| compound | case | method | remark | ETS − E(separated reactants) [eV] | activation energy Ea referenced to the adsorbed state [eV] | change in transition-state energy due to the inhibitor (inhibited − uninhibited, most favorable site on each) [eV] | reaction energy to the adsorbed products, relative to the separated reactants [eV] |
|---|---|---|---|---|---|---|---|
| bare Ru(0001) | reaction Hf(NEtMe)4 → C12H31HfN4* + H* (by C-H scission; Hf(NEtMe)4 = tetrakis(ethylmethylamido)hafnium) at a full inhibitor layer of butanethiol (bound by BuSH → C4H9S* + ½ H2; 5.7 per nm²), less one molecule per cell,, 1.57 nm² cell | rev-vdW-DF2//r²SCAN+rVV10 | not checked against measurements | 1.54 | 2.17 | 4.24 | 1.07 |